Simulation summary

r2SCAN with semicore states gives a Ga atom (bonded to 4 O at 1.82 to 1.86 Å) (the 2nd highest in coupling of 3 such) in non-crystalline In–Ga–Zn oxide with [In]:[Ga]:[Zn] = 1:3:2 (sample 7, generated by quenching, no defect introduced) (remark: such values missed their lab check; a learned potential made the glass) a quadrupole coupling C_Q of ⁷¹Ga of -13.8 MHz.

r2SCAN with semicore states predicts that a Ga atom (bonded to 4 O at 1.81 to 1.92 Å) (the higher in coupling of 2 such) in amorphous InGaZnO4 (cooled at 3 K/ps) (defect-free, quenched sample 2) (remark: such values missed their lab check; a learned potential made the glass) has a quadrupole coupling C_Q of ⁷¹Ga of 29.9 MHz.

r2SCAN meta-GGA gives a Ga atom (bonded to 4 O at 1.82 to 1.85 Å) in amorphous In-Ga-Zn oxide (In:Ga:Zn = 2:2:1) (defect-free, quenched sample 8) (remark: such values missed their lab check; a learned potential made the glass) a quadrupole coupling C_Q of ⁷¹Ga of 13.9 MHz and a field-gradient asymmetry η of 0.36.

r2SCAN meta-GGA gives a Ga atom (bonded to 5 O; 3.87 Å from the defect) at an O vacancy holding two H (charge 0; as two H on metals; the missing O was bonded to 1 In and 2 Ga; nearest metals Ga at 1.9 Å, Ga at 2.0 Å, In at 2.2 Å, In at 3.2 Å and Ga at 3.2 Å) in amorphous ternary oxide containing indium and gallium in a mole ratio of 1 to 1 (remark: such values missed their lab check; a learned potential made the glass) a quadrupole coupling C_Q of ⁷¹Ga of 33.3 MHz and a field-gradient asymmetry η of 0.29.

LAK on r2SCAN geometries predicts that a Ga atom (bonded to 5 O; 3.26 Å from the defect) at interstitial H (charge -1; as H on metal; nearest metals Ga at 1.7 Å, Ga at 1.8 Å, In at 2.7 Å, Zn at 3.0 Å and Ga at 3.3 Å) in amorphous In-Ga-Zn oxide (In:Ga:Zn = 2:1:2) (remark: such values missed their lab check; a learned potential made the glass; usually not the lowest form at this charge) has a quadrupole coupling C_Q of ⁷¹Ga of 9.1 MHz.

LAK on r2SCAN geometries gives a Ga atom (bonded to 4 O; to 5 O without the defect; 2.65 Å from the defect) at interstitial H (charge +1; as a hydroxyl; nearest metals Ga at 2.4 Å, Ga at 2.6 Å, Ga at 2.6 Å, Ga at 3.1 Å and Ga at 3.4 Å) in Ga2O3 in the amorphous state (remark: such values missed their lab check; a learned potential made the glass; includes a lasting rearrangement of the glass) a quadrupole coupling C_Q of ⁷¹Ga of -18.3 MHz.

HSE06 on r2SCAN geometries predicts that a Ga atom (bonded to 4 O; to 5 O without the defect; 2.03 Å from the defect) at an O vacancy holding one H (charge +1; as H on metal; the missing O was bonded to 3 Ga; nearest metals Ga at 1.8 Å, Ga at 2.0 Å, Ga at 2.0 Å, Zn at 3.2 Å and Ga at 3.4 Å) in amorphous Ga-Zn oxide (Ga:Zn = 5:1) (remark: such values missed their lab check; a learned potential made the glass; includes a lasting rearrangement of the glass) has a quadrupole coupling C_Q of ⁷¹Ga of 19.4 MHz.

r2SCAN meta-GGA predicts that a Ga atom (bonded to 5 O; 3.75 Å from the defect) at an O vacancy (charge +2; the missing O was bonded to 2 In and 1 Ga; nearest metals Ga at 2.1 Å, In at 2.4 Å, In at 2.7 Å, Ga at 3.0 Å and Ga at 3.4 Å) in amorphous In-Ga oxide (In:Ga = 1:2) (remark: such values missed their lab check; a learned potential made the glass) has a quadrupole coupling C_Q of ⁷¹Ga of 23.1 MHz and a field-gradient asymmetry η of 0.36.

r2SCAN meta-GGA gives a Ga atom (bonded to 5 O; 3.88 Å from the defect) at an O vacancy holding two H (charge +2; as one H on metal and a hydroxyl; the missing O was bonded to 1 In, 1 Ga and 2 Zn; nearest metals In at 1.8 Å, Zn at 2.0 Å, Zn at 2.2 Å, Ga at 2.4 Å and Zn at 3.6 Å) in amorphous In-Ga-Zn oxide (In:Ga:Zn = 2:1:1) (remark: such values missed their lab check; a learned potential made the glass) a quadrupole coupling C_Q of ⁷¹Ga of 15.0 MHz and a field-gradient asymmetry η of 0.48.

r2SCAN with semicore states gives a Ga atom (bonded to 5 O at 1.84 to 2.10 Å) in non-crystalline In–Ga–Zn oxide with [In]:[Ga]:[Zn] = 4:2:3 (sample 1, generated by quenching, no defect introduced) (remark: such values missed their lab check; a learned potential made the glass; the sign means little, as η is near 1) a quadrupole coupling C_Q of ⁷¹Ga of -9.1 MHz.

HSE06 on r2SCAN geometries gives a Ga atom (bonded to 4 O at 1.82 to 1.94 Å) in non-crystalline In–Ga–Zn oxide with [In]:[Ga]:[Zn] = 1:2:1 (sample 1, generated by quenching, no defect introduced) (remark: such values missed their lab check; a learned potential made the glass; the sign means little, as η is near 1) a quadrupole coupling C_Q of ⁷¹Ga of 23.7 MHz.

r2SCAN meta-GGA predicts that a Ga atom (bonded to 5 O at 1.89 to 2.24 Å) in amorphous ternary oxide containing indium and gallium in a mole ratio of 3 to 1 (sample 2, generated by quenching, no defect introduced) (remark: such values missed their lab check; a learned potential made the glass) has a quadrupole coupling C_Q of ⁷¹Ga of -14.5 MHz and a field-gradient asymmetry η of 0.13.

r2SCAN with semicore states predicts that a Ga atom (bonded to 5 O at 1.84 to 2.24 Å) in amorphous In-Ga-Zn oxide (In:Ga:Zn = 4:1:1) (defect-free, quenched sample 2) (remark: such values missed their lab check; a learned potential made the glass) has a quadrupole coupling C_Q of ⁷¹Ga of 17.5 MHz.

LAK on r2SCAN geometries predicts that a Ga atom (bonded to 4 O; 3.14 Å from the defect) at interstitial H (charge -1; as H on metal; nearest metals Ga at 1.7 Å, In at 2.3 Å, Ga at 2.5 Å, In at 2.8 Å and In at 3.1 Å) in amorphous In-Ga oxide (In:Ga = 1:5) (remark: such values missed their lab check; a learned potential made the glass; usually not the lowest form at this charge) has a quadrupole coupling C_Q of ⁷¹Ga of 25.7 MHz.

LAK on r2SCAN geometries gives a Ga atom (bonded to 4 O; 3.23 Å from the defect) at interstitial H (charge +1; as a hydroxyl; nearest metals In at 2.5 Å, Zn at 2.5 Å, In at 2.7 Å, In at 2.7 Å and Zn at 2.7 Å) in non-crystalline In–Ga–Zn oxide with [In]:[Ga]:[Zn] = 1:1:2 (remark: such values missed their lab check; a learned potential made the glass) a quadrupole coupling C_Q of ⁷¹Ga of 9.7 MHz.